Computed values

Within DFT-HSE06, the (100) face of silver copper zirconium telluride (AgCuZrTe3) in C2/m (top layer Cu, then Te, from the bulk band edges) is found to have an electron affinity (EA) of 4.28 eV.
Within DD-RSH-CAM, a Li_Sr center in strontium titanium oxide (SrTiO3) in R-3c (remark: By its imaginary polar vibration the perfect crystal would distort at 0 K, and these numbers are for the undistorted form) is found to have an E(+1/-1) - E_VBM of 1.14 eV and an E_CBM - E(+1/-1) of 3.19 eV.
Within DFT-HSE06, Pb on Bi's site in rhombohedral Bi2Se3 in R-3m is found to have an E(0/-1) - E_VBM of 0.00 eV and an E_CBM - E(0/-1) of 0.79 eV.
Within r²SCAN with HSE06 band edges, a Vac_Te center in Bi6O18TeTi3 in P1 is found to have an E(-1/-2) - E_VBM of 1.39 eV, an E_CBM - E(-1/-2) of 2.36 eV, an E(-2/-6) - E_VBM of 1.61 eV and an E_CBM - E(-2/-6) of 2.13 eV.
Within DFT-r2SCAN, a Vac_O⁰ center in FO3SeY in P21/m (Wyckoff 2e, x = 0.08, y = 0.25, z = 0.48, oxygen-rich growth conditions) is found to have a formation enthalpy of 3.09 eV.
An As_Se center in As4Ga4HgSe in R3m was studied in r²SCAN+rVV10 with HSE06 band edges, where its unpaired-spin count for q = 0 equals 1 and its unpaired-spin count for q = -1 equals 0.00.
A Li_Hg center in ordered Mg0.5Hg0.25Zn0.25Se in I-42m (at the chemical potential limit most favorable to the defect) was studied in r²SCAN+rVV10 with HSE06 band edges (remark: further charges may be stable), where its formation energy E_f of the defect with charge +1 for a Fermi level at the top of the valence band equals 1.42 eV, its formation energy E_f of the defect with charge 0 for a Fermi level at the top of the valence band equals 1.00 eV and its formation energy E_f of the defect with charge -1 for a Fermi level at the top of the valence band equals 1.41 eV.
A random alloy of Bi1.5Ru0.5Te3 in R-3m was studied in r²SCAN+rVV10, where its formation energy per atom equals -0.16 eV/atom.